Within r²SCAN+U, monoclinic MnBiO3 in #14 is found to have an effective valence band density of states (300 K) of 6.2e+19 per cm³, an E(VB) − E(VB−1) in the spin channel of the valence-band maximum of 0.00 eV and a splitting between the highest spin-up and highest spin-down valence states of 1.27 eV.
triclinic CuAgCa2F8 in #2 was studied in r2SCAN, where its effective valence band density of states (300 K) equals 8.2e+20 per cm³, its E(VB) − E(VB−1) in the spin channel of the valence-band maximum equals 0.05 eV and its splitting between the highest spin-up and highest spin-down valence states equals 0.22 eV.
Within r²SCAN+U+rVV10, monoclinic Ti2RbBr6 in #12 is found to have an effective valence band density of states (300 K) of 3.7e+20 per cm³, an E(VB) − E(VB−1) in the spin channel of the valence-band maximum of 0.44 eV and a splitting between the highest spin-up and highest spin-down valence states of 2.07 eV.
YFeO4 in I41/amd was studied in r²SCAN+U, where its effective valence band density of states (300 K) equals 1.7e+19 per cm³, its E(VB) − E(VB−1) in the spin channel of the valence-band maximum equals 0.59 eV and its splitting between the highest spin-up and highest spin-down valence states equals 1.24 eV.
double perovskite NbGdSr2O6 was studied in r2SCAN, where its effective valence band density of states (300 K) equals 1.9e+20 per cm³, its E(VB) − E(VB−1) in the spin channel of the valence-band maximum equals 0.00 eV and its splitting between the highest spin-up and highest spin-down valence states equals 0.22 eV.
C8H4CuN2O4 in Pnma was studied in r²SCAN+rVV10, where its effective valence band density of states (300 K) equals 8.3e+20 per cm³ and its E(VB) − E(VB−1) in the spin channel of the valence-band maximum equals 0.00 eV.
monoclinic NpCr2Rb3Se6 in #12 was studied in r²SCAN+rVV10, where its effective valence band density of states (300 K) equals 2.5e+20 per cm³, its E(VB) − E(VB−1) in the spin channel of the valence-band maximum equals 0.21 eV and its splitting between the highest spin-up and highest spin-down valence states equals 1.10 eV.
C13H13CuN3O3 in P21 was studied in r²SCAN+rVV10, where its effective valence band density of states (300 K) equals 9.5e+19 per cm³, its E(VB) − E(VB−1) in the spin channel of the valence-band maximum equals 0.11 eV and its splitting between the highest spin-up and highest spin-down valence states equals 0.04 eV.
monoclinic GaAg2CaF8 in #10 was studied in r2SCAN, where its effective valence band density of states (300 K) equals 1.7e+21 per cm³, its E(VB) − E(VB−1) in the spin channel of the valence-band maximum equals 0.22 eV and its splitting between the highest spin-up and highest spin-down valence states equals 0.30 eV.
monoclinic Fe2Se3O12 in #14 was studied in r²SCAN+U, where its effective valence band density of states (300 K) equals 5.7e+20 per cm³, its E(VB) − E(VB−1) in the spin channel of the valence-band maximum equals 0.00 eV and its splitting between the highest spin-up and highest spin-down valence states equals 0.03 eV.
RaNiAtO6 in C2 was studied in r²SCAN+U, where its effective valence band density of states (300 K) equals 1.9e+20 per cm³, its E(VB) − E(VB−1) in the spin channel of the valence-band maximum equals 0.77 eV and its splitting between the highest spin-up and highest spin-down valence states equals 0.60 eV.
GdInO3 in P63cm was studied in r2SCAN, where its effective valence band density of states (300 K) equals 2.8e+20 per cm³, its E(VB) − E(VB−1) in the spin channel of the valence-band maximum equals 0.00 eV and its splitting between the highest spin-up and highest spin-down valence states equals 0.04 eV.
Within r²SCAN+U, trigonal CrAg2GdO4 in #164 is found to have an effective valence band density of states (300 K) of 1.4e+20 per cm³, an E(VB) − E(VB−1) in the spin channel of the valence-band maximum of 0.15 eV and a splitting between the highest spin-up and highest spin-down valence states of 0.24 eV.
Within r²SCAN+U, rhombohedral NiF3 in #148 is found to have an effective valence band density of states (300 K) of 7.5e+20 per cm³, an E(VB) − E(VB−1) in the spin channel of the valence-band maximum of 0.08 eV and a splitting between the highest spin-up and highest spin-down valence states of 0.10 eV.
Within r²SCAN+U, RbBiCoF6 in P3 is found to have an effective valence band density of states (300 K) of 7.4e+20 per cm³, an E(VB) − E(VB−1) in the spin channel of the valence-band maximum of 0.04 eV and a splitting between the highest spin-up and highest spin-down valence states of 0.83 eV.
Within r2SCAN, orthorhombic V4Y3GdO16 in #21 is found to have an effective valence band density of states (300 K) of 3.7e+20 per cm³, an E(VB) − E(VB−1) in the spin channel of the valence-band maximum of 0.02 eV and a splitting between the highest spin-up and highest spin-down valence states of 0.00 eV.
Within r2SCAN, monoclinic Ag2H3F6 in #15 is found to have an effective valence band density of states (300 K) of 5.7e+20 per cm³, an E(VB) − E(VB−1) in the spin channel of the valence-band maximum of 0.00 eV and a splitting between the highest spin-up and highest spin-down valence states of 0.30 eV.
trigonal MoUCrO6 in #163 was studied in r²SCAN+U, where its effective valence band density of states (300 K) equals 1.8e+20 per cm³, its E(VB) − E(VB−1) in the spin channel of the valence-band maximum equals 0.10 eV and its splitting between the highest spin-up and highest spin-down valence states equals 1.32 eV.
Within r²SCAN+U, monoclinic UK3I2Cl6 in #12 is found to have an effective valence band density of states (300 K) of 3.6e+20 per cm³, an E(VB) − E(VB−1) in the spin channel of the valence-band maximum of 0.05 eV and a splitting between the highest spin-up and highest spin-down valence states of 0.00 eV.
Within r²SCAN+U+rVV10, monoclinic FeYCsCl6 in #5 is found to have an effective valence band density of states (300 K) of 1.2e+21 per cm³, an E(VB) − E(VB−1) in the spin channel of the valence-band maximum of 1.37 eV and a splitting between the highest spin-up and highest spin-down valence states of 0.83 eV.
TlPuVO6 in C2 was studied in r2SCAN, where its effective valence band density of states (300 K) equals 9.2e+20 per cm³, its E(VB) − E(VB−1) in the spin channel of the valence-band maximum equals 0.12 eV and its splitting between the highest spin-up and highest spin-down valence states equals 0.14 eV.
orthorhombic Cr2Cu2O7 in #43 was studied in r²SCAN+U, where its effective valence band density of states (300 K) equals 1.4e+20 per cm³, its E(VB) − E(VB−1) in the spin channel of the valence-band maximum equals 0.00 eV and its splitting between the highest spin-up and highest spin-down valence states equals 0.70 eV.
triclinic V4O5F7 in #1 was studied in r²SCAN+U, where its effective valence band density of states (300 K) equals 1.6e+21 per cm³, its E(VB) − E(VB−1) in the spin channel of the valence-band maximum equals 0.22 eV and its splitting between the highest spin-up and highest spin-down valence states equals 0.11 eV.
Within r²SCAN+U+rVV10, trigonal CrMnTlCl6 in #149 is found to have an effective valence band density of states (300 K) of 4.8e+19 per cm³, an E(VB) − E(VB−1) in the spin channel of the valence-band maximum of 0.36 eV and a splitting between the highest spin-up and highest spin-down valence states of 0.50 eV.
monoclinic ZnMn3O13P3 in #11 was studied in r²SCAN+U, where its effective valence band density of states (300 K) equals 1.6e+20 per cm³, its E(VB) − E(VB−1) in the spin channel of the valence-band maximum equals 0.00 eV and its splitting between the highest spin-up and highest spin-down valence states equals 0.51 eV.
Within r2SCAN, cubic Np2Ce2N7 in #227 is found to have an effective valence band density of states (300 K) of 3.5e+20 per cm³, an E(VB) − E(VB−1) in the spin channel of the valence-band maximum of 0.00 eV and a splitting between the highest spin-up and highest spin-down valence states of 0.06 eV.
Within r2SCAN, rhombohedral Mo4GaSe8 in #160 is found to have an effective valence band density of states (300 K) of 5.4e+20 per cm³, an E(VB) − E(VB−1) in the spin channel of the valence-band maximum of 0.00 eV and a splitting between the highest spin-up and highest spin-down valence states of 0.08 eV.
triclinic GdRbP2S6 in #2 was studied in r²SCAN+rVV10, where its effective valence band density of states (300 K) equals 5.7e+19 per cm³, its E(VB) − E(VB−1) in the spin channel of the valence-band maximum equals 0.16 eV and its splitting between the highest spin-up and highest spin-down valence states equals 0.01 eV.
Within r2SCAN, monoclinic NpO5S in #15 is found to have an effective valence band density of states (300 K) of 2.5e+20 per cm³, an E(VB) − E(VB−1) in the spin channel of the valence-band maximum of 0.02 eV and a splitting between the highest spin-up and highest spin-down valence states of 2.07 eV.
Within r²SCAN+U, trigonal MoMnNaF6 in #163 is found to have an effective valence band density of states (300 K) of 2e+21 per cm³ and an E(VB) − E(VB−1) in the spin channel of the valence-band maximum of 0.00 eV.
Within r²SCAN+U, orthorhombic MoCrO4 in #65 is found to have an effective valence band density of states (300 K) of 3.8e+19 per cm³, an E(VB) − E(VB−1) in the spin channel of the valence-band maximum of 1.26 eV and a splitting between the highest spin-up and highest spin-down valence states of 1.27 eV.
Within r²SCAN+U, rhombohedral SnMn2CeO6 in #146 is found to have an effective valence band density of states (300 K) of 6.3e+20 per cm³, an E(VB) − E(VB−1) in the spin channel of the valence-band maximum of 0.00 eV and a splitting between the highest spin-up and highest spin-down valence states of 0.26 eV.